Calculated properties

Formula	Symmetry	System	Theory	Remark	Result	measured
La$_4$Bi$_2$O$_9$	P1, no. 1	-	r2SCAN	-	lattice contribution to the thermal conductivity at 300 K, maximized over direction (Boltzmann equation, r2SCAN functional) 1.59 W/(m K)	-
Sc$_2$O$_3$	R-3c, no. 167	temperature: 300, grain: 20	r2SCAN	-	lattice contribution to the thermal conductivity at 300 K, maximized over direction (Boltzmann equation, r2SCAN functional) 15.83 W/(m K); average lattice thermal conductivity κ$_L$ at 300 K without isotope scattering (Boltzmann transport equation, r2SCAN) 15.80 W/(m K); four-phonon contribution to the total scattering rate of heat-carrying phonons at 300 K (BTE, r2SCAN) 3.6 %; Λ$_{50}$ at 300 K (phonon BTE, r2SCAN) 51.6 nm; κ$_L$ along a at 300 K (BTE, r2SCAN) 15.83 W/(m K); b-axis lattice thermal conductivity at 300 K from the Boltzmann transport equation with r2SCAN 15.83 W/(m K)	Sc2O3 (Ia-3): thermal conductivity = 16.5 W/(m K) (single crystal)
RbBaSr3MgSbTe4	P4/nmm	temperature: 300	r2SCAN	-	lattice contribution to the thermal conductivity at 300 K, maximized over direction (Boltzmann equation, r2SCAN functional) 4.02 W/(m K); average lattice thermal conductivity κ$_L$ at 300 K without isotope scattering (Boltzmann transport equation, r2SCAN) 3.11 W/(m K); four-phonon contribution to the total scattering rate of heat-carrying phonons at 300 K (BTE, r2SCAN) 13.3 %; Λ$_{50}$ at 300 K (phonon BTE, r2SCAN) 23.1 nm; κ$_L$ along a at 300 K (BTE, r2SCAN) 4.02 W/(m K); b-axis lattice thermal conductivity at 300 K from the Boltzmann transport equation with r2SCAN 4.02 W/(m K)	-
Cu$_3$TaTe$_4$	Fmm2, no. 42	-	r2SCAN	-	lattice contribution to the thermal conductivity at 300 K, maximized over direction (Boltzmann equation, r2SCAN functional) 2.74 W/(m K)	-
CuZnAuSiTe$_4$	I-4, no. 82	temperature: 300	r2SCAN	-	lattice contribution to the thermal conductivity at 300 K, maximized over direction (Boltzmann equation, r2SCAN functional) 1.53 W/(m K); average lattice thermal conductivity κ$_L$ at 300 K without isotope scattering (Boltzmann transport equation, r2SCAN) 1.44 W/(m K); four-phonon contribution to the total scattering rate of heat-carrying phonons at 300 K (BTE, r2SCAN) 25.8 %; Λ$_{50}$ at 300 K (phonon BTE, r2SCAN) 55.4 nm; κ$_L$ along a at 300 K (BTE, r2SCAN) 1.53 W/(m K); b-axis lattice thermal conductivity at 300 K from the Boltzmann transport equation with r2SCAN 1.53 W/(m K)	-
ordered Hf$_{0.5}$Ti$_{0.5}$S$_3$	Pm, no. 6	temperature: 300	r2SCAN+rVV10	-	lattice contribution to the thermal conductivity at 300 K, maximized over direction (Boltzmann equation, r2SCAN functional) 14.51 W/(m K); average lattice thermal conductivity κ$_L$ at 300 K without isotope scattering (Boltzmann transport equation, r2SCAN) 8.01 W/(m K); four-phonon contribution to the total scattering rate of heat-carrying phonons at 300 K (BTE, r2SCAN) 11.0 %; Λ$_{50}$ at 300 K (phonon BTE, r2SCAN) 50.7 nm; κ$_L$ along a at 300 K (BTE, r2SCAN) 7.85 W/(m K); b-axis lattice thermal conductivity at 300 K from the Boltzmann transport equation with r2SCAN 14.51 W/(m K)	-
BeCP$_2$	I-42d, no. 122	temperature: 300	r2SCAN+rVV10	-	lattice contribution to the thermal conductivity at 300 K, maximized over direction (Boltzmann equation, r2SCAN functional) 151.28 W/(m K); average lattice thermal conductivity κ$_L$ at 300 K without isotope scattering (Boltzmann transport equation, r2SCAN) 148.58 W/(m K); four-phonon contribution to the total scattering rate of heat-carrying phonons at 300 K (BTE, r2SCAN) 2.7 %; Λ$_{50}$ at 300 K (phonon BTE, r2SCAN) 355.4 nm; κ$_L$ along a at 300 K (BTE, r2SCAN) 146.96 W/(m K); b-axis lattice thermal conductivity at 300 K from the Boltzmann transport equation with r2SCAN 146.96 W/(m K)	-
RbGaSb$_4$	Pnma, no. 62	temperature: 300	r2SCAN+rVV10	-	lattice contribution to the thermal conductivity at 300 K, maximized over direction (Boltzmann equation, r2SCAN functional) 3.52 W/(m K); average lattice thermal conductivity κ$_L$ at 300 K without isotope scattering (Boltzmann transport equation, r2SCAN) 1.71 W/(m K); four-phonon contribution to the total scattering rate of heat-carrying phonons at 300 K (BTE, r2SCAN) 13.7 %; Λ$_{50}$ at 300 K (phonon BTE, r2SCAN) 19.2 nm; κ$_L$ along a at 300 K (BTE, r2SCAN) 0.80 W/(m K); b-axis lattice thermal conductivity at 300 K from the Boltzmann transport equation with r2SCAN 3.52 W/(m K)	-
ZnAlAsS	R3m, no. 160	temperature: 300	r2SCAN	-	lattice contribution to the thermal conductivity at 300 K, maximized over direction (Boltzmann equation, r2SCAN functional) 17.24 W/(m K); average lattice thermal conductivity κ$_L$ at 300 K without isotope scattering (Boltzmann transport equation, r2SCAN) 17.76 W/(m K); four-phonon contribution to the total scattering rate of heat-carrying phonons at 300 K (BTE, r2SCAN) 11.8 %; Λ$_{50}$ at 300 K (phonon BTE, r2SCAN) 174.7 nm; κ$_L$ along a at 300 K (BTE, r2SCAN) 17.24 W/(m K); b-axis lattice thermal conductivity at 300 K from the Boltzmann transport equation with r2SCAN 17.24 W/(m K)	-
Ga$_2$TeS$_4$	I4/m, no. 87	temperature: 300	r2SCAN+rVV10	-	lattice contribution to the thermal conductivity at 300 K, maximized over direction (Boltzmann equation, r2SCAN functional) 8.22 W/(m K); average lattice thermal conductivity κ$_L$ at 300 K without isotope scattering (Boltzmann transport equation, r2SCAN) 6.60 W/(m K); four-phonon contribution to the total scattering rate of heat-carrying phonons at 300 K (BTE, r2SCAN) 6.4 %; Λ$_{50}$ at 300 K (phonon BTE, r2SCAN) 70.1 nm; κ$_L$ along a at 300 K (BTE, r2SCAN) 5.61 W/(m K); b-axis lattice thermal conductivity at 300 K from the Boltzmann transport equation with r2SCAN 5.61 W/(m K)	-
KAuO$_2$	Cmce, no. 64	-	r2SCAN	-	lattice contribution to the thermal conductivity at 300 K, maximized over direction (Boltzmann equation, r2SCAN functional) 3.99 W/(m K)	-
cubic Mg$_2$Sn	-	temperature: 300	r2SCAN+rVV10	-	lattice contribution to the thermal conductivity at 300 K, maximized over direction (Boltzmann equation, r2SCAN functional) 8.63 W/(m K); average lattice thermal conductivity κ$_L$ at 300 K without isotope scattering (Boltzmann transport equation, r2SCAN) 9.19 W/(m K); relative weight of four-phonon processes in the scattering of heat-conducting phonons at 300 K from r2SCAN with van der Waals interactions 7.0 %; Λ$_{50}$ at 300 K (phonon BTE, r2SCAN) 34.3 nm; κ$_L$ along a at 300 K (BTE, r2SCAN) 8.63 W/(m K); b-axis lattice thermal conductivity at 300 K from the Boltzmann transport equation with r2SCAN 8.63 W/(m K)	thermal conductivity = 9.2 W/(m K) (antifluorite, 300 K)
AlSiCN	Pmn2$_1$, no. 31	temperature: 300	r2SCAN	-	lattice contribution to the thermal conductivity at 300 K, maximized over direction (Boltzmann equation, r2SCAN functional) 295.15 W/(m K); average lattice thermal conductivity κ$_L$ at 300 K without isotope scattering (Boltzmann transport equation, r2SCAN) 262.06 W/(m K); four-phonon contribution to the total scattering rate of heat-carrying phonons at 300 K (BTE, r2SCAN) 1.5 %; Λ$_{50}$ at 300 K (phonon BTE, r2SCAN) 458.3 nm; κ$_L$ along a at 300 K (BTE, r2SCAN) 295.15 W/(m K); b-axis lattice thermal conductivity at 300 K from the Boltzmann transport equation with r2SCAN 235.91 W/(m K)	-
CsNb$_3$O$_8$	P2$_1$/m, no. 11	temperature: 300	r2SCAN	-	lattice contribution to the thermal conductivity at 300 K, maximized over direction (Boltzmann equation, r2SCAN functional) 1.86 W/(m K); average lattice thermal conductivity κ$_L$ at 300 K without isotope scattering (Boltzmann transport equation, r2SCAN) 1.28 W/(m K); four-phonon contribution to the total scattering rate of heat-carrying phonons at 300 K (BTE, r2SCAN) 13.6 %; Λ$_{50}$ at 300 K (phonon BTE, r2SCAN) 8.1 nm; κ$_L$ along a at 300 K (BTE, r2SCAN) 0.56 W/(m K); b-axis lattice thermal conductivity at 300 K from the Boltzmann transport equation with r2SCAN 1.41 W/(m K)	-
ZnPd$_3$O$_7$	R-3, no. 148	temperature: 300	r2SCAN	-	lattice contribution to the thermal conductivity at 300 K, maximized over direction (Boltzmann equation, r2SCAN functional) 53.85 W/(m K); average lattice thermal conductivity κ$_L$ at 300 K without isotope scattering (Boltzmann transport equation, r2SCAN) 40.37 W/(m K); four-phonon contribution to the total scattering rate of heat-carrying phonons at 300 K (BTE, r2SCAN) 6.0 %; Λ$_{50}$ at 300 K (phonon BTE, r2SCAN) 259.0 nm; κ$_L$ along a at 300 K (BTE, r2SCAN) 53.85 W/(m K); b-axis lattice thermal conductivity at 300 K from the Boltzmann transport equation with r2SCAN 53.85 W/(m K)	-
Tl$_2$Ag$_2$HgZn$_3$As$_4$Se$_{12}$	P1, no. 1	-	r2SCAN	-	lattice contribution to the thermal conductivity at 300 K, maximized over direction (Boltzmann equation, r2SCAN functional) 0.37 W/(m K)	-
BeAl$_5$C$_2$N$_3$	R3m, no. 160	temperature: 300	r2SCAN+rVV10	-	lattice contribution to the thermal conductivity at 300 K, maximized over direction (Boltzmann equation, r2SCAN functional) 45.19 W/(m K); average lattice thermal conductivity κ$_L$ at 300 K without isotope scattering (Boltzmann transport equation, r2SCAN) 41.27 W/(m K); four-phonon contribution to the total scattering rate of heat-carrying phonons at 300 K (BTE, r2SCAN) 3.7 %; Λ$_{50}$ at 300 K (phonon BTE, r2SCAN) 86.7 nm; κ$_L$ along a at 300 K (BTE, r2SCAN) 45.19 W/(m K); b-axis lattice thermal conductivity at 300 K from the Boltzmann transport equation with r2SCAN 45.19 W/(m K)	-
LuWB$_4$	Pbam, no. 55	temperature: 300	r2SCAN	-	lattice contribution to the thermal conductivity at 300 K, maximized over direction (Boltzmann equation, r2SCAN functional) 40.51 W/(m K); average lattice thermal conductivity κ$_L$ at 300 K without isotope scattering (Boltzmann transport equation, r2SCAN) 34.74 W/(m K); four-phonon contribution to the total scattering rate of heat-carrying phonons at 300 K (BTE, r2SCAN) 3.4 %; Λ$_{50}$ at 300 K (phonon BTE, r2SCAN) 233.0 nm; κ$_L$ along a at 300 K (BTE, r2SCAN) 31.74 W/(m K); b-axis lattice thermal conductivity at 300 K from the Boltzmann transport equation with r2SCAN 27.31 W/(m K)	-
CdZnTeSe	R3m, no. 160	temperature: 300, grain: 50	r2SCAN	-	lattice contribution to the thermal conductivity at 300 K, maximized over direction (Boltzmann equation, r2SCAN functional) 7.15 W/(m K); average lattice thermal conductivity κ$_L$ at 300 K without isotope scattering (Boltzmann transport equation, r2SCAN) 7.03 W/(m K); four-phonon contribution to the total scattering rate of heat-carrying phonons at 300 K (BTE, r2SCAN) 18.5 %; Λ$_{50}$ at 300 K (phonon BTE, r2SCAN) 108.7 nm; κ$_L$ along a at 300 K (BTE, r2SCAN) 7.15 W/(m K); b-axis lattice thermal conductivity at 300 K from the Boltzmann transport equation with r2SCAN 7.15 W/(m K)	-
NaTiWCo$_2$As$_3$	P3m1, no. 156	temperature: 300	r2SCAN	-	lattice contribution to the thermal conductivity at 300 K, maximized over direction (Boltzmann equation, r2SCAN functional) 10.85 W/(m K); average lattice thermal conductivity κ$_L$ at 300 K without isotope scattering (Boltzmann transport equation, r2SCAN) 7.69 W/(m K); four-phonon contribution to the total scattering rate of heat-carrying phonons at 300 K (BTE, r2SCAN) 6.6 %; Λ$_{50}$ at 300 K (phonon BTE, r2SCAN) 34.3 nm; κ$_L$ along a at 300 K (BTE, r2SCAN) 10.85 W/(m K); b-axis lattice thermal conductivity at 300 K from the Boltzmann transport equation with r2SCAN 10.85 W/(m K)	-
alpha-NaAlO$_2$	-	temperature: 300	r2SCAN	-	lattice contribution to the thermal conductivity at 300 K, maximized over direction (Boltzmann equation, r2SCAN functional) 27.83 W/(m K); average lattice thermal conductivity κ$_L$ at 300 K without isotope scattering (Boltzmann transport equation, r2SCAN) 22.99 W/(m K); four-phonon contribution to the total scattering rate of heat-carrying phonons at 300 K (BTE, r2SCAN) 7.0 %; Λ$_{50}$ at 300 K (phonon BTE, r2SCAN) 14.4 nm; κ$_L$ along a at 300 K (BTE, r2SCAN) 27.83 W/(m K); b-axis lattice thermal conductivity at 300 K from the Boltzmann transport equation with r2SCAN 27.83 W/(m K)	-
CoS	P6$_3$mc, no. 186	temperature: 300	r2SCAN	without scattering by spins	lattice contribution to the thermal conductivity at 300 K, maximized over direction (Boltzmann equation, r2SCAN functional) 43.52 W/(m K); average lattice thermal conductivity κ$_L$ at 300 K without isotope scattering (Boltzmann transport equation, r2SCAN) 42.69 W/(m K); κ$_L$ along a at 300 K (BTE, r2SCAN) 43.52 W/(m K); b-axis lattice thermal conductivity at 300 K from the Boltzmann transport equation with r2SCAN 43.52 W/(m K); phonon thermal conductivity along the c axis at 300 K from r2SCAN Boltzmann transport calculations 40.33 W/(m K)	-
CsRbTlAsTe3	P213	temperature: 300	r2SCAN+rVV10	-	lattice contribution to the thermal conductivity at 300 K, maximized over direction (Boltzmann equation, r2SCAN functional) 0.22 W/(m K); average lattice thermal conductivity κ$_L$ at 300 K without isotope scattering (Boltzmann transport equation, r2SCAN) 0.22 W/(m K); four-phonon contribution to the total scattering rate of heat-carrying phonons at 300 K (BTE, r2SCAN) 10.5 %; Λ$_{50}$ at 300 K (phonon BTE, r2SCAN) 6.9 nm; κ$_L$ along a at 300 K (BTE, r2SCAN) 0.22 W/(m K); b-axis lattice thermal conductivity at 300 K from the Boltzmann transport equation with r2SCAN 0.22 W/(m K)	-
β-TaON	P21/c	temperature: 300	r2SCAN	-	lattice contribution to the thermal conductivity at 300 K, maximized over direction (Boltzmann equation, r2SCAN functional) 25.20 W/(m K); average lattice thermal conductivity κ$_L$ at 300 K without isotope scattering (Boltzmann transport equation, r2SCAN) 24.44 W/(m K); four-phonon contribution to the total scattering rate of heat-carrying phonons at 300 K (BTE, r2SCAN) 2.4 %; Λ$_{50}$ at 300 K (phonon BTE, r2SCAN) 70.6 nm; κ$_L$ along a at 300 K (BTE, r2SCAN) 24.05 W/(m K); b-axis lattice thermal conductivity at 300 K from the Boltzmann transport equation with r2SCAN 25.20 W/(m K)	-